First-principles data

formula	symmetry	system	theory	result
Ga2AlBP4	Pm	-	GGA-PBE	mean separation ⟨d⟩ between gallium and its 4 closest neighbors 2.364 angstrom
In₂AlGaAs₄	Pm	2:2 superlattice	GGA-PBEsol	mean separation ⟨d⟩ between gallium and its 4 closest neighbors 2.467 angstrom; mean separation ⟨d⟩ between aluminum and its 4 closest neighbors 2.465 angstrom
BaAl2Ga2	Fmmm	3 + 3 superlattice	GGA-PBEsol	mean separation ⟨d⟩ between gallium and its 4 closest neighbors 2.658 angstrom
In₂AlGaAsSb₃	Pmm2	1:1 superlattice	GGA-PBE	mean separation ⟨d⟩ between gallium and its 4 closest neighbors 2.696 angstrom
AlGaN₂	Pmn2₁	4:4 superlattice	GGA-PBE	mean separation ⟨d⟩ between gallium and its 4 closest neighbors 1.960 angstrom
Al2Ga2P2AsSb	Cm	4 + 4 superlattice	GGA-PBEsol	mean separation ⟨d⟩ between gallium and its 4 closest neighbors 2.459 angstrom; mean separation ⟨d⟩ between aluminum and its 4 closest neighbors 2.466 angstrom
InGaAl₂O₆	Pm	2:2 superlattice	GGA-PBEsol	mean separation ⟨d⟩ between gallium and its 4 closest neighbors 1.915 angstrom; mean separation ⟨d⟩ between indium and its 4 closest neighbors 2.049 angstrom
In₄AlGaN₆	Pm	1:1 superlattice	GGA-PBEsol	mean separation ⟨d⟩ between gallium and its 4 closest neighbors 2.030 angstrom; mean separation ⟨d⟩ between aluminum and its 4 closest neighbors 1.972 angstrom
AlGaP2O8	C2	2 + 2 superlattice	DFT-LDA	mean separation ⟨d⟩ between gallium and its 4 closest neighbors 1.811 angstrom; mean separation ⟨d⟩ between aluminum and its 4 closest neighbors 1.734 angstrom
InGaAl₂As₃Sb	P2₁	2:2 superlattice	GGA-PBEsol	mean separation ⟨d⟩ between gallium and its 4 closest neighbors 2.529 angstrom; mean separation ⟨d⟩ between indium and its 4 closest neighbors 2.656 angstrom
InGaAl₂N₄	Pm	1:1 superlattice	GGA-PBE	mean separation ⟨d⟩ between gallium and its 4 closest neighbors 1.991 angstrom; mean separation ⟨d⟩ between indium and its 4 closest neighbors 2.134 angstrom
In₂AlGaN₄	P222₁	2:2 superlattice	GGA-PBE	mean separation ⟨d⟩ between gallium and its 4 closest neighbors 1.977 angstrom